With r²SCAN, we obtain for an O atom (bonded to 1 In, 2 Ga and 1 Zn; 3.03 Å from the defect) at interstitial H (charge +1; as a hydroxyl; nearest metals Zn at 2.5 Å, Zn at 2.5 Å, In at 2.5 Å, Ga at 2.8 Å and Ga at 2.8 Å) in amorphous indium gallium zinc oxide with an atomic ratio of In:Ga:Zn = 4:2:3 (remark: such values missed their lab check; a learned potential made the glass) a ¹⁷O NMR quadrupolar coupling parameter C_Q of 2.75 MHz and an EFG asymmetry parameter η of 0.71. Calculations on an O atom (bonded to 3 In; 1.60 Å from the defect) at an O vacancy holding two H (charge +2; as one H on metal and a hydroxyl; the missing O was bonded to 2 In and 1 Zn; nearest metals Zn at 1.9 Å, In at 2.0 Å, In at 2.3 Å, In at 3.2 Å and In at 3.4 Å) in amorphous In-Zn oxide (In:Zn = 1:1) with HSE06 on r2SCAN geometries (remark: such values missed their lab check; a learned potential made the glass) yield a ¹⁷O NMR quadrupolar coupling parameter C_Q of 4.47 MHz. Calculations on an O atom (bonded to 1 In, 2 Ga and 1 Zn; to 1 In, 1 Ga and 1 Zn without the defect; 2.67 Å from the defect) at an O vacancy holding one H (charge +1; as H on metal; the missing O was bonded to 1 In and 2 Zn; nearest metals Zn at 1.8 Å, In at 2.2 Å, Zn at 2.3 Å, In at 2.8 Å and Ga at 3.1 Å) in amorphous InGaZnO4 quenched at 270 K/ps with r²SCAN (remark: such values missed their lab check; a learned potential made the glass; includes a lasting rearrangement of the glass) yield a ¹⁷O NMR quadrupolar coupling parameter C_Q of -3.81 MHz and an EFG asymmetry parameter η of 0.70. Calculations on an O atom (bonded to 2 In and 1 Ga; 2.03 Å from the defect) at interstitial H (charge +1; as a hydroxyl; nearest metals In at 2.6 Å, In at 2.7 Å, In at 2.8 Å, Ga at 2.9 Å and In at 3.5 Å) in amorphous In-Ga oxide (In:Ga = 3:1) with HSE06 on r2SCAN geometries (remark: such values missed their lab check; a learned potential made the glass) yield a ¹⁷O NMR quadrupolar coupling parameter C_Q of 3.66 MHz. Calculations on an O atom (bonded to 3 In and 1 Zn at 1.98 to 2.35 Å) in amorphous In-Ga-Zn oxide (In:Ga:Zn = 5:1:6) (defect-free, quenched sample 2) with LAK on r2SCAN geometries (remark: such values missed their lab check; a learned potential made the glass) yield a ¹⁷O NMR quadrupolar coupling parameter C_Q of -3.33 MHz. With r²SCAN, we obtain for an O atom (neighbours Zn at 1.96 Å (which has 4 O), In at 2.05 Å (5 O), Zn at 2.09 Å (5 O), Zn at 2.27 Å (4 O); 2.55 Å from the defect) at interstitial H (charge -1; as H on metal; nearest metals Zn at 1.6 Å, Zn at 1.7 Å, Ga at 2.3 Å, Zn at 2.8 Å and In at 3.1 Å) in amorphous indium gallium zinc oxide with an atomic ratio of In:Ga:Zn = 1:3:6 (remark: such values missed their lab check; a learned potential made the glass; usually not the lowest form at this charge) a ¹⁷O NMR quadrupolar coupling parameter C_Q of -3.50 MHz and an EFG asymmetry parameter η of 0.52. With LAK on r2SCAN geometries, we obtain for an O atom (bonded to 2 In and 1 Zn at 1.91 to 2.09 Å) in amorphous indium gallium zinc oxide with an atomic ratio of In:Ga:Zn = 2:2:1 (quenched, defect-free, sample ID 4) (remark: such values missed their lab check; a learned potential made the glass) a ¹⁷O NMR quadrupolar coupling parameter C_Q of 5.45 MHz. Calculations on an O atom (bonded to 2 In and 1 Ga; to 1 In and 2 Ga without the defect; 3.39 Å from the defect) at interstitial H (charge -1; as a hydroxyl; nearest metals Ga at 2.4 Å, Ga at 2.4 Å, Ga at 2.6 Å, In at 2.9 Å and In at 3.1 Å) in indium gallium oxide (amorphous, 1 In per 1 Ga) with HSE06 on r2SCAN geometries (remark: such values missed their lab check; a learned potential made the glass; it may ionize in a larger cell; metals trap two of the electrons, and in HSE06 such forms are almost never as stable as charge +1; includes a lasting rearrangement of the glass) yield a ¹⁷O NMR quadrupolar coupling parameter C_Q of 4.57 MHz. With r²SCAN, we obtain for an O atom (bonded to 2 In and 1 Zn at 1.91 to 2.26 Å) in amorphous indium gallium zinc oxide with an atomic ratio of In:Ga:Zn = 1:1:2 (quenched, defect-free, sample ID 1) (remark: such values missed their lab check; a learned potential made the glass) a ¹⁷O NMR quadrupolar coupling parameter C_Q of 3.68 MHz and an EFG asymmetry parameter η of 0.61. Calculations on an O atom (bonded to 3 Ga; 3.97 Å from the defect) at interstitial H (charge -1; as H on metal; nearest metals Ga at 1.6 Å, Ga at 2.1 Å, Ga at 2.8 Å, Ga at 2.8 Å and Ga at 3.5 Å) in glassy Ga2O3 with r²SCAN (remark: such values missed their lab check; a learned potential made the glass; usually not the lowest form at this charge) yield a ¹⁷O NMR quadrupolar coupling parameter C_Q of 6.61 MHz and an EFG asymmetry parameter η of 0.20. With HSE06 on r2SCAN geometries, we obtain for an O atom (bonded to 2 In and 1 Ga; 2.84 Å from the defect) at interstitial H (charge -1; as H on metal; nearest metals Ga at 1.6 Å, In at 2.5 Å, In at 2.7 Å, Ga at 3.2 Å and Ga at 3.3 Å) in amorphous indium gallium zinc oxide with an atomic ratio of In:Ga:Zn = 3:2:1 (remark: such values missed their lab check; a learned potential made the glass; usually not the lowest form at this charge; includes a lasting rearrangement of the glass) a ¹⁷O NMR quadrupolar coupling parameter C_Q of 3.76 MHz. Calculations on an O atom (neighbours In at 2.07 Å (which has 5 O), In at 2.10 Å (6 O), In at 2.13 Å (6 O); 2.88 Å from the defect) at an O vacancy (charge 0; the missing O was bonded to 3 In; nearest metals In at 1.9 Å, In at 2.0 Å, In at 2.3 Å, In at 3.5 Å and In at 3.8 Å) in amorphous indium gallium zinc oxide with an atomic ratio of In:Ga:Zn = 10:1:1 with r²SCAN (remark: such values missed their lab check; a learned potential made the glass; it may ionize in a larger cell) yield a ¹⁷O NMR quadrupolar coupling parameter C_Q of 5.83 MHz and an EFG asymmetry parameter η of 0.26. Calculations on an O atom (bonded to 4 Zn; 4.00 Å from the defect) at an O vacancy holding two H (charge +2; as one H on metal and a hydroxyl; the missing O was bonded to 4 Zn; nearest metals Zn at 2.1 Å, Zn at 2.2 Å, Zn at 2.3 Å, Zn at 2.8 Å and Zn at 3.7 Å) in gallium zinc oxide (amorphous, 1 Ga per 5 Zn) with HSE06 on r2SCAN geometries (remark: such values missed their lab check; a learned potential made the glass) yield a ¹⁷O NMR quadrupolar coupling parameter C_Q of 1.46 MHz. Calculations on an O atom (bonded to 4 Zn at 1.91 to 2.03 Å) in gallium zinc oxide (amorphous, 1 Ga per 2 Zn) (quenched, defect-free, sample ID 2) with HSE06 on r2SCAN geometries (remark: such values missed their lab check; a learned potential made the glass) yield a ¹⁷O NMR quadrupolar coupling parameter C_Q of 1.30 MHz. Calculations on an O atom (bonded to 3 Ga; 3.48 Å from the defect) at an O vacancy (charge +2; the missing O was bonded to 1 Ga and 2 Zn; nearest metals Ga at 2.3 Å, Zn at 2.9 Å, Ga at 2.9 Å, Zn at 2.9 Å and Ga at 3.3 Å) in amorphous Ga-Zn oxide (Ga:Zn = 5:1) with r²SCAN (remark: such values missed their lab check; a learned potential made the glass) yield a ¹⁷O NMR quadrupolar coupling parameter C_Q of 5.48 MHz and an EFG asymmetry parameter η of 0.89. With r²SCAN, we obtain for an O atom (bonded to 2 In and 2 Zn; 2.74 Å from the defect) at interstitial H (charge +1; as a hydroxyl; nearest metals Zn at 2.3 Å, In at 2.6 Å, In at 2.6 Å, Zn at 2.6 Å and In at 2.9 Å) in indium zinc oxide (amorphous, 2 In per 1 Zn) (remark: such values missed their lab check; a learned potential made the glass) a ¹⁷O NMR quadrupolar coupling parameter C_Q of 1.46 MHz and an EFG asymmetry parameter η of 0.85. With r²SCAN, we obtain for an O atom (bonded to 3 In at 2.08 to 2.13 Å) in amorphous indium gallium zinc oxide with an atomic ratio of In:Ga:Zn = 4:1:1 (quenched, defect-free, sample ID 3) (remark: such values missed their lab check; a learned potential made the glass) a ¹⁷O NMR quadrupolar coupling parameter C_Q of 5.40 MHz and an EFG asymmetry parameter η of 0.61. Calculations on an O atom (bonded to 2 In, 1 Ga and 1 Zn; 2.66 Å from the defect) at an O vacancy holding one H (charge +1; as H on metal; the missing O was bonded to 1 Ga and 2 Zn; nearest metals Ga at 1.8 Å, Zn at 2.0 Å, Zn at 2.3 Å, Zn at 2.9 Å and Zn at 3.2 Å) in amorphous indium gallium zinc oxide with an atomic ratio of In:Ga:Zn = 5:1:3 with r²SCAN (remark: such values missed their lab check; a learned potential made the glass; the sign means little, as η is near 1) yield a ¹⁷O NMR quadrupolar coupling parameter C_Q of 1.59 MHz and an EFG asymmetry parameter η of 0.99. Calculations on an O atom (bonded to 3 Ga; 3.25 Å from the defect) at an O vacancy holding one H (charge -1; as H on metal; the missing O was bonded to 1 In and 2 Ga; nearest metals Ga at 1.5 Å, In at 1.6 Å, Ga at 2.3 Å, Ga at 3.3 Å and Zn at 3.6 Å) in amorphous indium gallium zinc oxide with an atomic ratio of In:Ga:Zn = 1:4:1 with LAK on r2SCAN geometries (remark: such values missed their lab check; a learned potential made the glass; metals trap two of the electrons, and in HSE06 such forms are almost never as stable as charge +1) yield a ¹⁷O NMR quadrupolar coupling parameter C_Q of 3.97 MHz. Calculations on an O atom (bonded to 1 In and 2 Ga; 3.27 Å from the defect) at an O vacancy (charge 0; the missing O was bonded to 4 In; nearest metals In at 1.9 Å, In at 2.1 Å, In at 2.2 Å, Ga at 3.3 Å and In at 3.6 Å) in indium gallium oxide (amorphous, 1 In per 2 Ga) with LAK on r2SCAN geometries (remark: such values missed their lab check; a learned potential made the glass) yield a ¹⁷O NMR quadrupolar coupling parameter C_Q of 4.85 MHz. Calculations on an O atom (bonded to 1 In and 3 Zn; 3.05 Å from the defect) at an O vacancy holding one H (charge -1; as H on metal; the missing O was bonded to 4 Zn; nearest metals Zn at 1.9 Å, Zn at 2.1 Å, Zn at 2.1 Å, Zn at 2.8 Å and Zn at 3.0 Å) in amorphous indium gallium zinc oxide with an atomic ratio of In:Ga:Zn = 1:1:4 with LAK on r2SCAN geometries (remark: such values missed their lab check; a learned potential made the glass; it may ionize in a larger cell; metals trap two of the electrons, and in HSE06 such forms are almost never as stable as charge +1; the sign means little, as η is near 1) yield a ¹⁷O NMR quadrupolar coupling parameter C_Q of -3.55 MHz. With r²SCAN, we obtain for an O atom (bonded to 1 In, 1 Ga and 1 Zn; 2.99 Å from the defect) at an O vacancy holding two H (charge 0; as two H on metals; the missing O was bonded to 1 Ga and 3 Zn; nearest metals Zn at 1.7 Å, Zn at 1.9 Å, Zn at 1.9 Å, Ga at 2.4 Å and In at 3.5 Å) in amorphous indium gallium zinc oxide with an atomic ratio of In:Ga:Zn = 1:2:1 (remark: such values missed their lab check; a learned potential made the glass; includes a lasting rearrangement of the glass) a ¹⁷O NMR quadrupolar coupling parameter C_Q of 4.92 MHz and an EFG asymmetry parameter η of 0.15. With HSE06 on r2SCAN geometries, we obtain for an O atom (bonded to 2 In and 1 Ga at 1.88 to 2.20 Å) in amorphous indium gallium zinc oxide with an atomic ratio of In:Ga:Zn = 2:1:1 (quenched, defect-free, sample ID 2) (remark: such values missed their lab check; a learned potential made the glass) a ¹⁷O NMR quadrupolar coupling parameter C_Q of 5.62 MHz. With LAK on r2SCAN geometries, we obtain for an O atom (bonded to 3 In; 3.06 Å from the defect) at an O vacancy (charge +2; the missing O was bonded to 3 In; nearest metals In at 2.5 Å, In at 2.9 Å, In at 3.2 Å, In at 3.6 Å and In at 3.8 Å) in glassy In2O3 (remark: such values missed their lab check; a learned potential made the glass; includes a lasting rearrangement of the glass) a ¹⁷O NMR quadrupolar coupling parameter C_Q of -4.18 MHz. Calculations on an O atom (bonded to 1 In, 1 Ga and 2 Zn at 1.85 to 2.20 Å) in amorphous indium gallium zinc oxide with an atomic ratio of In:Ga:Zn = 2:1:2 (quenched, defect-free, sample ID 4) with r²SCAN (remark: such values missed their lab check; a learned potential made the glass) yield a ¹⁷O NMR quadrupolar coupling parameter C_Q of -2.27 MHz and an EFG asymmetry parameter η of 0.58. With LAK on r2SCAN geometries, we obtain for an O atom (bonded to 5 Zn; 3.92 Å from the defect) at an O vacancy holding one H (charge -1; as H on metal; the missing O was bonded to 4 Zn; nearest metals Zn at 1.8 Å, Zn at 1.9 Å, Zn at 2.1 Å, Zn at 2.7 Å and Zn at 3.1 Å) in indium zinc oxide (amorphous, 1 In per 5 Zn) (remark: such values missed their lab check; a learned potential made the glass; it may ionize in a larger cell; metals trap two of the electrons, and in HSE06 such forms are almost never as stable as charge +1) a ¹⁷O NMR quadrupolar coupling parameter C_Q of -1.27 MHz. Calculations on an O atom (bonded to 2 In and 2 Zn; 3.25 Å from the defect) at an O vacancy holding one H (charge +1; as H on metal; the missing O was bonded to 1 In and 3 Zn; nearest metals Zn at 1.9 Å, Zn at 2.0 Å, In at 2.3 Å, Zn at 2.4 Å and Zn at 3.1 Å) in indium zinc oxide (amorphous, 1 In per 3 Zn) with r²SCAN (remark: such values missed their lab check; a learned potential made the glass; the sign means little, as η is near 1) yield a ¹⁷O NMR quadrupolar coupling parameter C_Q of 1.44 MHz and an EFG asymmetry parameter η of 0.93. Calculations on an O atom (bonded to 2 In and 2 Ga; 3.19 Å from the defect) at interstitial H (charge -1; as a hydroxyl; nearest metals In at 2.4 Å, In at 2.6 Å, In at 2.7 Å, In at 2.8 Å and Ga at 3.1 Å) in indium gallium oxide (amorphous, 2 In per 1 Ga) with LAK on r2SCAN geometries (remark: such values missed their lab check; a learned potential made the glass; metals trap two of the electrons, and in HSE06 such forms are almost never as stable as charge +1) yield a ¹⁷O NMR quadrupolar coupling parameter C_Q of 2.04 MHz. Calculations on an O atom (neighbours Ga at 1.89 Å (which has 4 O), Ga at 1.91 Å (4 O), Ga at 1.96 Å (5 O); 2.47 Å from the defect) at an O vacancy (charge +2; the missing O was bonded to 3 Ga; nearest metals Ga at 2.2 Å, Ga at 2.2 Å, Ga at 2.8 Å, Ga at 3.3 Å and Zn at 3.4 Å) in gallium zinc oxide (amorphous, 2 Ga per 1 Zn) with HSE06 on r2SCAN geometries (remark: such values missed their lab check; a learned potential made the glass; includes a lasting rearrangement of the glass; the sign means little, as η is near 1) yield a ¹⁷O NMR quadrupolar coupling parameter C_Q of 5.43 MHz and an EFG asymmetry parameter η of 0.83.